Task: estimate the DFT (PBEsol) result for Cs₂PbSeSO₈ (R3m) (remark: doubtful: the cell and its end members may not have kept one structure).
Answer: enthalpy of mixing ΔH_mix from the R3̄m end members Cs₂PbSe₂O₈ and Cs₂PbS₂O₈ 2.937 meV atom⁻¹